crystal & space group & system & method & computed band-gap energy [eV] \\
\hline
WSeTe & Pm & 2D sheet, number of layers: 2 & HSE06@PBE & 1.61 \\